DFT results

AlGaBP₃ (P3m1) ((0001) plane strained biaxially by +1.5%) was studied in GW (G₀W₀@HSE06), where its theoretical E_gap equals 2.09 eV.
Within HSEsol, HfScMg (I4mm) is found to have a theoretical E_gap of 0.00 eV.
Within PBEsol+DMFT, TlPdPt (C2/m) is found to have a theoretical E_gap of 0.00 eV.
Within r2SCAN meta-GGA, CdKSbCl₆ (P312) ((0001) plane strained biaxially by -3%) is found to have a theoretical E_gap of 3.76 eV.